Computed values

Q: What does harmonic transition-state theory on optB88-vdW//rev-vdW-DF2 give for *SiClF2 → *SiClF + *F on the Ni/Si-terminated NiSi(111) facet (remark: the same calculation in rev-vdW-DF2 missed its lab check on barriers)?
A: The log10 k_fwd (s⁻¹) at 200 °C is 5.0, the log10 k_fwd (s⁻¹) at 300 °C is 6.4, the log10 k_fwd (s⁻¹) at 400 °C is 7.3 and the log10 of the reverse rate constant in s⁻¹ at 300 °C, per site at unit coverages is 3.6.

Task: estimate the harmonic transition-state theory on rev-vdW-DF2 result for CH2CH* → C2H2* + H* on the Si-terminated Mo5Si3(110) surface (remark: this method missed its lab check on barriers; the barrier may be too low, as DFT didn't follow the whole path).
Answer: log10 k_fwd (s⁻¹) at 200 °C 6.6, log10 k_fwd (s⁻¹) at 300 °C 7.7, log10 k_fwd (s⁻¹) at 400 °C 8.4 and log10 of the reverse rate constant in s⁻¹ at 300 °C, per site at unit coverages 4.0

Q: What does harmonic transition-state theory on optB88-vdW//rev-vdW-DF2 give for the Langmuir–Hinshelwood reaction of TaNF2* with H* yielding TaNF* and HF* on N-terminated epsilon-TaN(10-11) (remark: the same calculation in rev-vdW-DF2 missed its lab check on barriers; the saddle is only one stage's, and another may be higher; freeing the products takes more than this barrier; DFT didn't follow the whole path; a reactant or product has no intact minimum)?
A: The log₁₀(k_1/s⁻¹), forward step, per site with θ = 1 for each adsorbed reactant, T = 200 °C is -19.7, the log₁₀(k_1/s⁻¹), forward step, per site with θ = 1 for each adsorbed reactant, T = 300 °C is -13.6 and the log₁₀(k_1/s⁻¹), forward step, per site with θ = 1 for each adsorbed reactant, T = 400 °C is -9.4.

Q: What does harmonic transition-state theory on RPBE//rev-vdW-DF2 give for the reaction Ir(Me-amd)* + H* → Ir* + HMe-amd* on Si-terminated IrSi(011) (axes b < a < c) (HMe-amd: N,N'-dimethylacetamidine, Me-amd: N,N'-dimethylacetamidinate) (remark: the saddle is only one stage's, and another may be higher; a lower minimum lies just before the saddle; DFT didn't follow the whole path)?
A: The log₁₀(k_1/s⁻¹), forward step, per site with θ = 1 for each adsorbed reactant, T = 200 °C is 2.1, the log₁₀(k_1/s⁻¹), forward step, per site with θ = 1 for each adsorbed reactant, T = 300 °C is 3.9 and the log₁₀(k_1/s⁻¹), forward step, per site with θ = 1 for each adsorbed reactant, T = 400 °C is 5.2.

Q: What does harmonic transition-state theory on r²SCAN+rVV10//rev-vdW-DF2 give for the elementary step HBr(ads) + O(ads) → OH(ads) + Br(ads) on W(110) (remark: the same calculation in rev-vdW-DF2 missed its lab check on barriers; no saddle, as the path falls straight to the products)?
A: The log₁₀(k_1/s⁻¹), forward step, per site with θ = 1 for each adsorbed reactant, T = 200 °C is 13.0, the log₁₀(k_1/s⁻¹), forward step, per site with θ = 1 for each adsorbed reactant, T = 300 °C is 12.8, the log₁₀(k_1/s⁻¹), forward step, per site with θ = 1 for each adsorbed reactant, T = 400 °C is 12.7 and the log10 of the reverse rate constant in s⁻¹ at 300 °C, per site at unit coverages is 2.6.

Q: What does harmonic transition-state theory on rev-vdW-DF2 give for the reaction Al(N(CH3)2)2F* → Al(N(CH3)2)F* + N(CH3)2* on Al/Co-terminated CoAl(110) (remark: this method missed its lab check on barriers; the barrier may be far too high, as the path may not begin at the reactant's lowest pose)?
A: The log10 k_fwd (s⁻¹) at 200 °C is 6.9, the log10 k_fwd (s⁻¹) at 300 °C is 7.8, the log10 k_fwd (s⁻¹) at 400 °C is 8.5, the log10 of the reverse rate constant in s⁻¹ at 300 °C, per site at unit coverages is 7.5 and the reactive sticking coefficient at 300 °C (log10) is 0.0.

Q: What does harmonic transition-state theory on r²SCAN+rVV10//rev-vdW-DF2 give for CH3CHCH_ad → CH2CHCH_ad + H_ad on PtSi (011) (Si-terminated, axes b < a < c) (remark: the same calculation in rev-vdW-DF2 missed its lab check on barriers)?
A: The log10 k_fwd (s⁻¹) at 200 °C is 4.7, the log10 k_fwd (s⁻¹) at 300 °C is 5.9, the log10 k_fwd (s⁻¹) at 400 °C is 6.8 and the log10 of the reverse rate constant in s⁻¹ at 300 °C, per site at unit coverages is -1.4.

Task: estimate the harmonic transition-state theory on optB88-vdW//rev-vdW-DF2 result for N₂H₄* → NH₂NH* + H* on Mo(110) (remark: the same calculation in rev-vdW-DF2 missed its lab check on barriers).
Answer: log10 k_fwd (s⁻¹) at 200 °C 7.7, log10 k_fwd (s⁻¹) at 300 °C 8.6, log10 k_fwd (s⁻¹) at 400 °C 9.2, log10 of the reverse rate constant in s⁻¹ at 300 °C, per site at unit coverages -3.0 and reactive sticking coefficient at 300 °C (log10) 0.0

Task: estimate the harmonic transition-state theory on RPBE//rev-vdW-DF2 result for the reaction Ir(CH2CHCHCH2)(Cp)* → Ir(CH2CHCHCH2)* + (Cp)* on Ir(211) (remark: the saddle has no imaginary mode on a rigid slab; the barrier may be far too high, as the path may not begin at the reactant's lowest pose; DFT didn't follow the whole path).
Answer: log10 k_fwd (s⁻¹) at 200 °C 6.5, log10 k_fwd (s⁻¹) at 300 °C 7.6, log10 k_fwd (s⁻¹) at 400 °C 8.4, log10 of the reverse rate constant in s⁻¹ at 300 °C, per site at unit coverages -11.3 and reactive sticking coefficient at 300 °C (log10) 0.0

Q: What does harmonic transition-state theory on r²SCAN+rVV10//rev-vdW-DF2 give for the reaction Ta(CH3)Cl4* + H* → TaCl4* + CH4* on Al-terminated Al3Ta(110) (remark: the same calculation in rev-vdW-DF2 missed its lab check on barriers; a lower minimum lies just before the saddle)?
A: The log₁₀(k_1/s⁻¹), forward step, per site with θ = 1 for each adsorbed reactant, T = 200 °C is 6.3, the log₁₀(k_1/s⁻¹), forward step, per site with θ = 1 for each adsorbed reactant, T = 300 °C is 7.4 and the log₁₀(k_1/s⁻¹), forward step, per site with θ = 1 for each adsorbed reactant, T = 400 °C is 8.1.

Task: estimate the harmonic transition-state theory on RPBE//rev-vdW-DF2 result for the dissociation of adsorbed Al(CH3CH(CH2)CH3)2Br into adsorbed Al(CH3CH(CH2)CH3)2 and Br on Al-terminated Al3Ti(110).
Answer: log10 k_fwd (s⁻¹) at 200 °C 11.9, log10 k_fwd (s⁻¹) at 300 °C 12.0, log10 k_fwd (s⁻¹) at 400 °C 12.1, log10 of the reverse rate constant in s⁻¹ at 300 °C, per site at unit coverages 8.6 and reactive sticking coefficient at 300 °C (log10) -7.4

Task: estimate the harmonic transition-state theory on optB88-vdW//rev-vdW-DF2 result for AlH(CH3)Cl_ad → Al(CH3)Cl_ad + H_ad on Al-terminated γ-TiAl (110) (remark: the same calculation in rev-vdW-DF2 missed its lab check on barriers).
Answer: log10 k_fwd (s⁻¹) at 200 °C 12.9, log10 k_fwd (s⁻¹) at 300 °C 13.0, log10 k_fwd (s⁻¹) at 400 °C 13.1, log10 of the reverse rate constant in s⁻¹ at 300 °C, per site at unit coverages 8.8 and reactive sticking coefficient at 300 °C (log10) 0.0

Q: What does harmonic transition-state theory on optB88-vdW//rev-vdW-DF2 give for SiI2* → SiI* + I* on the Si-terminated TaSi2(10-12) surface (remark: the same calculation in rev-vdW-DF2 missed its lab check on barriers)?
A: The log10 k_fwd (s⁻¹) at 200 °C is 12.4, the log10 k_fwd (s⁻¹) at 300 °C is 12.5, the log10 k_fwd (s⁻¹) at 400 °C is 12.5 and the reactive sticking coefficient at 300 °C (log10) is 0.0.

Q: What does harmonic transition-state theory on rev-vdW-DF2 give for cyclo[CH2CH2CH2CH2CH2CH]* -> cyclo[CH2CH2CH2CH2CHCH]* + H* on Si-terminated Mo3Si(110) (remark: this method missed its lab check on barriers)?
A: The log10 k_fwd (s⁻¹) at 200 °C is 2.3, the log10 k_fwd (s⁻¹) at 300 °C is 4.2, the log10 k_fwd (s⁻¹) at 400 °C is 5.6 and the log10 of the reverse rate constant in s⁻¹ at 300 °C, per site at unit coverages is 10.5.

Task: estimate the harmonic transition-state theory on rev-vdW-DF2 result for CC(O)CHC(C)O(ads) → CHC(C)O(ads) + CCO(ads) on Rh(211) (remark: this method missed its lab check on barriers).
Answer: log10 k_fwd (s⁻¹) at 200 °C 0.2, log10 k_fwd (s⁻¹) at 300 °C 2.7, log10 k_fwd (s⁻¹) at 400 °C 4.5 and log10 of the reverse rate constant in s⁻¹ at 300 °C, per site at unit coverages 1.4

Task: estimate the harmonic transition-state theory on optB88-vdW//rev-vdW-DF2 result for the reaction Ni(tmeda)Cl* → NiCl* + tmeda* on Si-terminated NiSi2(111) (tmeda: tetramethylethylenediamine) (remark: the same calculation in rev-vdW-DF2 missed its lab check on barriers; the barrier may be far too high, as the path may not begin at the reactant's lowest pose).
Answer: log10 k_fwd (s⁻¹) at 200 °C 4.9, log10 k_fwd (s⁻¹) at 300 °C 6.3, log10 k_fwd (s⁻¹) at 400 °C 7.2 and log10 of the reverse rate constant in s⁻¹ at 300 °C, per site at unit coverages 5.8

Task: estimate the harmonic transition-state theory on r²SCAN+rVV10//rev-vdW-DF2 result for the reaction cyclo[CH(SiH2)CHCHCHCH]* → (Cp)* + SiH2* on Si-terminated NbSi2(10-12) (remark: the same calculation in rev-vdW-DF2 missed its lab check on barriers).
Answer: log10 k_fwd (s⁻¹) at 200 °C 3.6, log10 k_fwd (s⁻¹) at 300 °C 5.5, log10 k_fwd (s⁻¹) at 400 °C 6.8 and log10 of the reverse rate constant in s⁻¹ at 300 °C, per site at unit coverages 6.0

Q: What does harmonic transition-state theory on r²SCAN+rVV10//rev-vdW-DF2 give for the reaction Al(C2H5)2(Cp)* → Al(C2H5)2* + (Cp)* on Al-terminated θ-CuAl2(001) (remark: the same calculation in rev-vdW-DF2 missed its lab check on barriers)?
A: The log10 k_fwd (s⁻¹) at 200 °C is 10.1, the log10 k_fwd (s⁻¹) at 300 °C is 10.7, the log10 k_fwd (s⁻¹) at 400 °C is 11.1, the log10 of the reverse rate constant in s⁻¹ at 300 °C, per site at unit coverages is 6.7 and the reactive sticking coefficient at 300 °C (log10) is 0.0.

Q: What does harmonic transition-state theory on r²SCAN+rVV10//rev-vdW-DF2 give for the reaction CHCHCCHC* → CHCCHC* + CH* on Ni(111) (remark: the same calculation in rev-vdW-DF2 missed its lab check on barriers; the barrier may be too low, as DFT didn't follow the whole path)?
A: The log10 k_fwd (s⁻¹) at 200 °C is -0.7, the log10 k_fwd (s⁻¹) at 300 °C is 1.7, the log10 k_fwd (s⁻¹) at 400 °C is 3.4 and the log10 of the reverse rate constant in s⁻¹ at 300 °C, per site at unit coverages is 4.2.

Q: What does harmonic transition-state theory on optB88-vdW//rev-vdW-DF2 give for the reaction Ru(EtCp)(dmpd)* → Ru(cyclo[C(CH2CH3)CCHCHCH])(dmpd)* + H* on Ru(10-15) (dmpd: 2,4-dimethylpentadienyl) (remark: the same calculation in rev-vdW-DF2 missed its lab check on barriers; the barrier may be far too high, as the path may not begin at the reactant's lowest pose)?
A: The log10 k_fwd (s⁻¹) at 200 °C is 2.1, the log10 k_fwd (s⁻¹) at 300 °C is 4.0, the log10 k_fwd (s⁻¹) at 400 °C is 5.3, the log10 of the reverse rate constant in s⁻¹ at 300 °C, per site at unit coverages is -8.7 and the reactive sticking coefficient at 300 °C (log10) is 0.0.

Q: What does harmonic transition-state theory on r²SCAN+rVV10//rev-vdW-DF2 give for the reaction Al(C2H5)* + H* → Al* + C2H6* on Al/Rh-terminated RhAl(110) (remark: the same calculation in rev-vdW-DF2 missed its lab check on barriers)?
A: The log₁₀(k_1/s⁻¹), forward step, per site with θ = 1 for each adsorbed reactant, T = 200 °C is -6.1, the log₁₀(k_1/s⁻¹), forward step, per site with θ = 1 for each adsorbed reactant, T = 300 °C is -2.7, the log₁₀(k_1/s⁻¹), forward step, per site with θ = 1 for each adsorbed reactant, T = 400 °C is -0.4 and the log10 of the reverse rate constant in s⁻¹ at 300 °C, per site at unit coverages is 3.7.

Q: What does harmonic transition-state theory on RPBE//rev-vdW-DF2 give for the reaction CH3C(CH2)NCCH3* → CH3C(CH)NCCH3* + H* on Si-terminated CoSi2(111)?
A: The log10 k_fwd (s⁻¹) at 200 °C is 4.7, the log10 k_fwd (s⁻¹) at 300 °C is 5.8, the log10 k_fwd (s⁻¹) at 400 °C is 6.6 and the log10 of the reverse rate constant in s⁻¹ at 300 °C, per site at unit coverages is 7.9.

Q: What does harmonic transition-state theory on rev-vdW-DF2 give for surface decomposition of SiH3* to SiH2* + H* on the Si termination of tetragonal-phase MoSi2(112) (remark: this method missed its lab check on barriers; the saddle has no imaginary mode on a rigid slab)?
A: The log10 k_fwd (s⁻¹) at 200 °C is 8.9, the log10 k_fwd (s⁻¹) at 300 °C is 9.3, the log10 k_fwd (s⁻¹) at 400 °C is 9.6 and the log10 of the reverse rate constant in s⁻¹ at 300 °C, per site at unit coverages is 7.0.

Q: What does harmonic transition-state theory on rev-vdW-DF2 give for the reaction CH3NC(CH3)NCH* + O* → CH3NC(CH3)NC* + OH* on the Cu(111) surface (remark: this method missed its lab check on barriers)?
A: The log₁₀(k_1/s⁻¹), forward step, per site with θ = 1 for each adsorbed reactant, T = 200 °C is 5.4, the log₁₀(k_1/s⁻¹), forward step, per site with θ = 1 for each adsorbed reactant, T = 300 °C is 6.8, the log₁₀(k_1/s⁻¹), forward step, per site with θ = 1 for each adsorbed reactant, T = 400 °C is 7.7 and the log10 of the reverse rate constant in s⁻¹ at 300 °C, per site at unit coverages is 2.4.

Task: estimate the harmonic transition-state theory on optB88-vdW//rev-vdW-DF2 result for H–P bond cleavage in adsorbed PH, leaving H* and P*, on RuAl(100) with Al termination (remark: the same calculation in rev-vdW-DF2 missed its lab check on barriers).
Answer: log10 k_fwd (s⁻¹) at 200 °C 12.3, log10 k_fwd (s⁻¹) at 300 °C 12.5, log10 k_fwd (s⁻¹) at 400 °C 12.5 and log10 of the reverse rate constant in s⁻¹ at 300 °C, per site at unit coverages 5.5

Task: estimate the harmonic transition-state theory on RPBE//rev-vdW-DF2 result for the reaction SiFN(CH3)2* → SiN(CH3)2* + F* on Si-terminated MnP-type RhSi(011) (axes b < a < c).
Answer: log10 k_fwd (s⁻¹) at 200 °C 7.0, log10 k_fwd (s⁻¹) at 300 °C 8.2, log10 k_fwd (s⁻¹) at 400 °C 9.1 and log10 of the reverse rate constant in s⁻¹ at 300 °C, per site at unit coverages 10.9

Q: What does harmonic transition-state theory on RPBE//rev-vdW-DF2 give for bond scission in MoO(HCl)NCl2* to give MoONCl2* and HCl* on a β-Mo2N(001) slab terminated by Mo and N atoms (remark: the surface itself rearranges; only an estimate, as no saddle converged)?
A: The log10 k_fwd (s⁻¹) at 200 °C is -16.6, the log10 k_fwd (s⁻¹) at 300 °C is -11.3, the log10 k_fwd (s⁻¹) at 400 °C is -7.6 and the log10 of the reverse rate constant in s⁻¹ at 300 °C, per site at unit coverages is -12.6.

Q: What does harmonic transition-state theory on rev-vdW-DF2 give for *C2H5 → *CH3CH + *H on the Al/Ir-terminated IrAl(110) facet (remark: this method missed its lab check on barriers)?
A: The log10 k_fwd (s⁻¹) at 200 °C is 9.0, the log10 k_fwd (s⁻¹) at 300 °C is 9.6, the log10 k_fwd (s⁻¹) at 400 °C is 10.1 and the log10 of the reverse rate constant in s⁻¹ at 300 °C, per site at unit coverages is 7.7.

Task: estimate the harmonic transition-state theory on r²SCAN+rVV10//rev-vdW-DF2 result for the reaction CH3CHCH2(a) → CH3CCH2(a) + H(a) on δ-Ni2Si(100), Ni termination, b < a < c axis convention (remark: the same calculation in rev-vdW-DF2 missed its lab check on barriers).
Answer: log10 k_fwd (s⁻¹) at 200 °C 3.9, log10 k_fwd (s⁻¹) at 300 °C 5.4, log10 k_fwd (s⁻¹) at 400 °C 6.5, log10 of the reverse rate constant in s⁻¹ at 300 °C, per site at unit coverages 9.6 and reactive sticking coefficient at 300 °C (log10) 0.0

Task: estimate the harmonic transition-state theory on rev-vdW-DF2 result for the reaction Hf(CH3NCH2)* → Hf* + CH3NCH2* on Hf/N-terminated HfN(100) (remark: this method missed its lab check on barriers; the program warned about an electronic state).
Answer: log10 k_fwd (s⁻¹) at 200 °C -4.6, log10 k_fwd (s⁻¹) at 300 °C -1.5, log10 k_fwd (s⁻¹) at 400 °C 0.6 and log10 of the reverse rate constant in s⁻¹ at 300 °C, per site at unit coverages 8.5

Q: What does harmonic transition-state theory on rev-vdW-DF2 give for the decomposition of adsorbed HCl to Cl and H adatoms over Ru/Si-terminated RuSi(110) (CsCl prototype) (remark: this method missed its lab check on barriers)?
A: The log10 k_fwd (s⁻¹) at 200 °C is 12.4, the log10 k_fwd (s⁻¹) at 300 °C is 12.4, the log10 k_fwd (s⁻¹) at 400 °C is 12.3, the log10 of the reverse rate constant in s⁻¹ at 300 °C, per site at unit coverages is 6.3 and the reactive sticking coefficient at 300 °C (log10) is -0.2.

Q: What does harmonic transition-state theory on rev-vdW-DF2 give for the reaction CO2* → CO* + O* on Al/Ni-terminated NiAl(110) precovered with 4.3 CO per nm² (0.94 nm² cell) (remark: this method missed its lab check on clean surfaces' barriers; the saddle is mainly another motion than the bond's breaking)?
A: The log10 k_fwd (s⁻¹) at 200 °C is 7.8, the log10 k_fwd (s⁻¹) at 300 °C is 8.7, the log10 k_fwd (s⁻¹) at 400 °C is 9.3 and the log10 of the reverse rate constant in s⁻¹ at 300 °C, per site at unit coverages is -0.2.